Computed values

At the DD-RSH-CAM level, ordered MgS0.2Se0.8 (Immm, No. 71) (at a pressure of 8 GPa) shows a theoretical energy gap of 3.3 eV.
According to DD-PBE0, Pt2SnS4Se2 (P3m1, No. 156) (uniaxial strain ε = +1.5% along [1-100]) has a theoretical energy gap of 0.7 eV.
At the WC level, L12 CrPt3 (Pm-3m) (+1.5% biaxial strain in the (001) plane) shows a theoretical energy gap of 0.0 eV.
According to HISS+SOC, PdPtZr2Si2 (P-6m2, No. 187) has a theoretical energy gap of 0.0 eV.
At the LMBJ level, Al2SrTe4 (Cccm, No. 66) shows a theoretical energy gap of 2.0 eV.
At the vdW-DF3-opt2 level, TlAgSe (Pnma, No. 62) shows a theoretical energy gap of 0.6 eV.
According to HSE12s+SOC, Ta2O3 (C2/c, No. 15) has a theoretical energy gap of 0.0 eV.
At the HSE06 hybrid DFT level, Al7Ni (C2/m, No. 12) shows a theoretical energy gap of 0.0 eV.
According to TM, NaBrF2 (P6_3/mmc, No. 194) has a theoretical energy gap of 1.5 eV.
At the HSE06 hybrid DFT level, Zn3PbSe2Te2 (Amm2, No. 38) shows a theoretical energy gap of 1.6 eV.
According to HISS, MgCd4Se4Te (Imm2, No. 44) has a theoretical energy gap of 1.9 eV.
According to r2SCAN+D3(BJ)-ATM, V2GaYO8 (I-4, No. 82) (lattice fixed to that of YScV2O8) has a theoretical energy gap of 2.2 eV.
At the HSE06 hybrid DFT level, ZrNbCSn (P-3m1, No. 164) shows a theoretical energy gap of 0.0 eV.
According to MS1, HgAcO6I (P312, No. 149) has a theoretical energy gap of 1.8 eV.
At the HSE06 hybrid DFT level, Ca3AsIBr2 (P4/mmm) shows a theoretical energy gap of 2.3 eV.
According to HLE16, SnBi2CaO6 (R3, No. 146) has a theoretical energy gap of 3.8 eV.
At the PBEsol+D3(BJ) level, Cd8S6TeSe (Pm) shows a theoretical energy gap of 0.8 eV.
At the HSE06 hybrid DFT level, Cd3SnTe4 (I-42m, No. 121) shows a theoretical energy gap of 1.2 eV.
At the LAK level, AgLuSe2 (P2/m, No. 10) shows a theoretical energy gap of 2.1 eV.
At the HSE06 hybrid DFT level, AlInYLa (Imm2, No. 44) shows a theoretical energy gap of 0.0 eV.
According to GGA-PBEsol, SnSr2SiO6 (P2_1, No. 4) has a theoretical energy gap of 2.7 eV.
At the HSE06 hybrid DFT level, Ca2SeH2 (I4/mmm) shows a theoretical energy gap of 2.9 eV.
According to GGA-PBEsol, GaIn3Au4O8 (P-3m1, No. 164) has a theoretical energy gap of 0.0 eV.
According to HSEsol, scheelite-type YVO4 (I41/a) has a theoretical energy gap of 4.5 eV. As measured, YVO4 (I41/amd) has an optical gap of 4.0 eV (absorption edge, approximate).